First-principles data

## Ag2InCl5 (Cm)
r²SCAN+rVV10 results
energy separation between the two highest valence bands: 0.78 eV

## PdAs2O6 (Pmna)
DFT-r2SCAN results
energy separation between the two highest valence bands: 0.00 eV

## In2ZrS3 (P21/m)
r²SCAN+rVV10 results
energy separation between the two highest valence bands: 1.10 eV

## GeP7 (P21/c)
DFT-r2SCAN results
energy separation between the two highest valence bands: 0.19 eV

## Cs2Li2CdF6 (C2/m)
DFT-r2SCAN results
energy separation between the two highest valence bands: 0.02 eV

## K2Sn3Cl8 (C2/m)
r²SCAN+rVV10 results
energy separation between the two highest valence bands: 0.06 eV

## alpha-metaboric acid (H3B3O6)
r²SCAN+rVV10 results
energy separation between the two highest valence bands: 0.00 eV

## huntite-type PrGa3(BO3)4
DFT-r2SCAN results
energy separation between the two highest valence bands: 0.34 eV

## RbGaTe2 (I4/mcm)
r²SCAN+rVV10 results
energy separation between the two highest valence bands: 0.00 eV

## Mg7Al22O40 (Cm)
DFT-r2SCAN results
energy separation between the two highest valence bands: 0.21 eV

## Y2Ge2O7 (C2/m)
DFT-r2SCAN results
energy separation between the two highest valence bands: 0.03 eV

## C15H12ClNO2 (C2)
r²SCAN+rVV10 results
energy separation between the two highest valence bands: 0.04 eV

## LaTa3O9 (C2/m)
DFT-r2SCAN results
energy separation between the two highest valence bands: 0.05 eV

## BeSeO4·4H2O (Cmce)
r²SCAN+rVV10 results
energy separation between the two highest valence bands: 0.00 eV

## La5InS8 (I-4)
DFT-r2SCAN results
energy separation between the two highest valence bands: 1.46 eV

## Cu2MgGeSe4 (I-42m)
DFT-r2SCAN results
energy separation between the two highest valence bands: 0.00 eV

## C16H13NO3 (P-1)
r²SCAN+rVV10 results
energy separation between the two highest valence bands: 0.07 eV

## C10H10F2O6 (P-1)
r²SCAN+rVV10 results
energy separation between the two highest valence bands: 0.06 eV

## La2SnCl2 (P-3m1)
r²SCAN+rVV10 results
energy separation between the two highest valence bands: 0.00 eV

## Rb6GeCl8 (R-3)
r²SCAN+rVV10 results
energy separation between the two highest valence bands: 0.91 eV

## Rb3Bi(PO4)2 (P-3m1)
DFT-r2SCAN results
energy separation between the two highest valence bands: 0.23 eV

## K2(H3PO4)(SeO4) (Pc)
DFT-r2SCAN results
energy separation between the two highest valence bands: 0.03 eV

## SrCuScSe3 (Pnma)
DFT-r2SCAN results
energy separation between the two highest valence bands: 0.00 eV

## C20H12Cd3N2O12 (P-1)
r²SCAN+rVV10 results
energy separation between the two highest valence bands: 0.02 eV

## Cs2Li4SbAs (Pmm2)
r²SCAN+rVV10 results
energy separation between the two highest valence bands: 0.31 eV

## KAu(NO3)4 (P21/c)
DFT-r2SCAN results
energy separation between the two highest valence bands: 0.00 eV

## K3PmSm2Se6 (C2/m)
r²SCAN+rVV10 results
energy separation between the two highest valence bands: 0.00 eV

## Cs2KGa3F12 (R-3m)
DFT-r2SCAN results
energy separation between the two highest valence bands: 0.00 eV

## RbK4Cl5 (C2/m)
r²SCAN+rVV10 results
energy separation between the two highest valence bands: 0.00 eV

## tetragonal PbTiO3
DFT-r2SCAN results
energy separation between the two highest valence bands: 2.11 eV

## Sr2AuN (R3m)
DFT-r2SCAN results
energy separation between the two highest valence bands: 0.00 eV

## LaAg3S3 (R-3)
DFT-r2SCAN results
energy separation between the two highest valence bands: 0.00 eV